Computed values

| crystal | system | theory | remark | result |
|---|---|---|---|---|
| S ingress at the Si-terminated (112) face of MoSi₂ (tetragonal) | 1.2 S atoms/nm², from its most stable site on the surface to that up to 2.15 Å deep | RPBE on rescaled rev-vdW-DF2 geometries | not checked against measurements; the saddle leads to a state with a displaced host atom | energy barrier for the entire pathway, neglecting zero-point vibrational energy 5.38 eV |
| inward diffusion of F at the Al-terminated γ-TiAl(110) surface | indices of the four-atom cell, 1.5 F atoms/nm², from its most stable site up to 2.15 Å deep to that 2.15 to 5 Å deep | RPBE on rescaled rev-vdW-DF2 geometries | not checked against measurements | energy barrier for the entire pathway, neglecting zero-point vibrational energy 0.53 eV |
| Ru(0001) with a terrace Cl coverage of 4.0 nm⁻² | etch step *RuO2 + *Cl → RuO2Cl(g) (the Ru is an adatom, and takes Cl from the terrace), 1.01 nm² cell | RPBE//r²SCAN+rVV10 | not checked against measurements; a higher saddle may lie on the way; the open-shell product is less sure | largest cumulative energy rise from any state to a later one on the reaction and desorption pathway 3.04 eV |
| H migration toward the Al-terminated (100) face of RuAl from below | 1.4 H atoms/nm², from its most stable site up to 2.15 Å deep to that on the surface | r²SCAN+rVV10 on rescaled rev-vdW-DF2 geometries | not checked against measurements; has an imaginary mode, so a lower structure may lie near | energy barrier for the entire pathway, neglecting zero-point vibrational energy 0.57 eV |